Calculated properties

gaseous Ti(C5Me5)H3, name: trihydrido(pentamethylcyclopentadienyl)titanium
functional: ωB97M-V//ωB97X-D3(BJ)
cation relaxation energy (E_rearranged − E_neutral geometry): -1.50 eV
anion relaxation energy (E_relaxed − E_neutral geometry): -0.35 eV

gaseous PH(NEtMe)2, name: bis(ethylmethylamino)phosphine
functional: ωB97M-V//ωB97X-D3(BJ)
energy change on structural relaxation of the cation after vertical ionization: -0.75 eV